Calculated properties

Calculations on Ge (Fd-3m) with Sb on 0.463% of the Ge sites (2.0×10²⁰ cm⁻³) (periodic array of neutral dopants, at the undoped r2SCAN lattice, no spin-orbit coupling, conduction band edge taken at L) with LAK on r2SCAN geometries (remark: not checked against measurements) yield an energy of the conduction valley at Γ relative to the band edge (undoped host) of 0.032 eV, a change on doping in the energy of the conduction valley at Γ relative to the band edge of 0.006 eV, an energy of the conduction valley at 0.81 of the way from Γ to X relative to the band edge (undoped host) of 0.301 eV and a change on doping in the energy of the conduction valley at 0.81 of the way from Γ to X relative to the band edge of -0.006 eV.

With LAK on r2SCAN geometries, we obtain for c-Ge (Fd-3m) at a substitutional N doping level of 6.8×10²⁰ cm⁻³ (atomic fraction 1.56%) (neutral dopants in a periodic supercell, undoped r2SCAN lattice parameters, without SOC, CBM taken at L) (remark: not checked against measurements) an energy of the conduction valley at Γ relative to the band edge (undoped host) of 0.032 eV and an energy of the conduction valley at 0.81 of the way from Γ to X relative to the band edge (undoped host) of 0.301 eV.

Calculations on Ge (Fd-3m) with Pb on 3.12% of the Ge sites (1.4×10²¹ cm⁻³) (periodic array of neutral dopants, at the undoped r2SCAN lattice, no spin-orbit coupling, conduction band edge taken at L) with LAK on r2SCAN geometries (remark: not checked against measurements) yield an energy of the conduction valley at Γ relative to the band edge (undoped host) of 0.032 eV, a change on doping in the energy of the conduction valley at Γ relative to the band edge of 0.006 eV, an energy of the conduction valley at 0.81 of the way from Γ to X relative to the band edge (undoped host) of 0.301 eV and a change on doping in the energy of the conduction valley at 0.81 of the way from Γ to X relative to the band edge of 0.004 eV.

Calculations on c-Ge (Fd-3m) at a substitutional Si doping level of 3.4×10²⁰ cm⁻³ (atomic fraction 0.781%) (neutral dopants in a periodic supercell, undoped r2SCAN lattice parameters, without SOC, CBM taken at L) with LAK on r2SCAN geometries (remark: not checked against measurements) yield an energy of the conduction valley at Γ relative to the band edge (undoped host) of 0.032 eV, a change on doping in the energy of the conduction valley at Γ relative to the band edge of 0.009 eV, an energy of the conduction valley at 0.81 of the way from Γ to X relative to the band edge (undoped host) of 0.300 eV and a change on doping in the energy of the conduction valley at 0.81 of the way from Γ to X relative to the band edge of -0.006 eV.

Calculations on c-Ge (Fd-3m) at a substitutional Pb doping level of 6.8×10²⁰ cm⁻³ (atomic fraction 1.56%) (neutral dopants in a periodic supercell, undoped r2SCAN lattice parameters, without SOC, CBM taken at L) with HSE06 on r2SCAN geometries (remark: not checked against measurements) yield an energy of the conduction valley at Γ relative to the band edge (undoped host) of -0.042 eV, a change on doping in the energy of the conduction valley at Γ relative to the band edge of 0.010 eV, an energy of the conduction valley at 0.81 of the way from Γ to X relative to the band edge (undoped host) of 0.322 eV and a change on doping in the energy of the conduction valley at 0.81 of the way from Γ to X relative to the band edge of -0.006 eV.

With TASK on r2SCAN geometries, we obtain for c-Ge (Fd-3m) at a substitutional P doping level of 8.1×10²⁰ cm⁻³ (atomic fraction 1.85%) (neutral dopants in a periodic supercell, undoped r2SCAN lattice parameters, without SOC, CBM taken at L) (remark: not checked against measurements) an energy of the conduction valley at Γ relative to the band edge (undoped host) of -0.077 eV, an energy of the conduction valley at 0.81 of the way from Γ to X relative to the band edge (undoped host) of 0.439 eV and a change on doping in the energy of the conduction valley at 0.81 of the way from Γ to X relative to the band edge of 0.031 eV.

Calculations on c-Ge (Fd-3m) at a substitutional Ga doping level of 6.8×10²⁰ cm⁻³ (atomic fraction 1.56%) (neutral dopants in a periodic supercell, undoped r2SCAN lattice parameters, without SOC, CBM taken at L) with LAK on r2SCAN geometries (remark: not checked against measurements) yield an energy of the conduction valley at Γ relative to the band edge (undoped host) of 0.032 eV, a change on doping in the energy of the conduction valley at Γ relative to the band edge of 0.014 eV, an energy of the conduction valley at 0.81 of the way from Γ to X relative to the band edge (undoped host) of 0.301 eV and a change on doping in the energy of the conduction valley at 0.81 of the way from Γ to X relative to the band edge of -0.007 eV.

With TASK on r2SCAN geometries, we obtain for c-Ge (Fd-3m) at a substitutional Te doping level of 8.1×10²⁰ cm⁻³ (atomic fraction 1.85%) (neutral dopants in a periodic supercell, undoped r2SCAN lattice parameters, without SOC, CBM taken at L) (remark: not checked against measurements) an energy of the conduction valley at Γ relative to the band edge (undoped host) of -0.077 eV, a change on doping in the energy of the conduction valley at Γ relative to the band edge of 0.158 eV, an energy of the conduction valley at 0.81 of the way from Γ to X relative to the band edge (undoped host) of 0.439 eV and a change on doping in the energy of the conduction valley at 0.81 of the way from Γ to X relative to the band edge of 0.020 eV.

Calculations on c-Ge (Fd-3m) at a substitutional Sb doping level of 8.1×10²⁰ cm⁻³ (atomic fraction 1.85%) (neutral dopants in a periodic supercell, undoped r2SCAN lattice parameters, without SOC, CBM taken at L) with r2SCAN (remark: not checked against measurements) yield an energy of the conduction valley at Γ relative to the band edge (undoped host) of -0.062 eV, a change on doping in the energy of the conduction valley at Γ relative to the band edge of 0.023 eV, an energy of the conduction valley at 0.81 of the way from Γ to X relative to the band edge (undoped host) of 0.346 eV and a change on doping in the energy of the conduction valley at 0.81 of the way from Γ to X relative to the band edge of -0.019 eV.

Calculations on c-Ge (Fd-3m) at a substitutional In doping level of 3.4×10²⁰ cm⁻³ (atomic fraction 0.781%) (neutral dopants in a periodic supercell, undoped r2SCAN lattice parameters, without SOC, CBM taken at L) with TASK on r2SCAN geometries (remark: not checked against measurements) yield an energy of the conduction valley at Γ relative to the band edge (undoped host) of -0.077 eV, a change on doping in the energy of the conduction valley at Γ relative to the band edge of 0.002 eV, an energy of the conduction valley at 0.81 of the way from Γ to X relative to the band edge (undoped host) of 0.439 eV and a change on doping in the energy of the conduction valley at 0.81 of the way from Γ to X relative to the band edge of -0.004 eV.

With LAK on r2SCAN geometries, we obtain for Ge (Fd-3m) with In on 0.463% of the Ge sites (2.0×10²⁰ cm⁻³) (periodic array of neutral dopants, at the undoped r2SCAN lattice, no spin-orbit coupling, conduction band edge taken at L) (remark: not checked against measurements) an energy of the conduction valley at Γ relative to the band edge (undoped host) of 0.032 eV, a change on doping in the energy of the conduction valley at Γ relative to the band edge of 0.001 eV, an energy of the conduction valley at 0.81 of the way from Γ to X relative to the band edge (undoped host) of 0.301 eV and a change on doping in the energy of the conduction valley at 0.81 of the way from Γ to X relative to the band edge of -0.006 eV.

Calculations on Fd-3m Ge with [Te_Ge] = 1.4×10²¹ cm⁻³ (3.12% of lattice sites) (neutral dopants in a periodic supercell, undoped r2SCAN lattice parameters, without SOC, CBM taken at L) with HSE06 on r2SCAN geometries (remark: not checked against measurements) yield an energy of the conduction valley at Γ relative to the band edge (undoped host) of -0.047 eV, an energy of the conduction valley at 0.81 of the way from Γ to X relative to the band edge (undoped host) of 0.323 eV and a change on doping in the energy of the conduction valley at 0.81 of the way from Γ to X relative to the band edge of -0.147 eV.